formula	symmetry	method	result
Pd8Sn2As	P4/mmm	r²SCAN	mean Bader atomic volume of palladium 16.4 Å3; mean Bader atomic volume of tin 15.7 Å3; mean Bader atomic volume of arsenic 14.5 Å3
MgP2O6	C2/c	r²SCAN	mean Bader atomic volume of magnesium 4.6 Å3; mean Bader atomic volume of phosphorus 2.7 Å3; mean Bader atomic volume of oxygen 15.1 Å3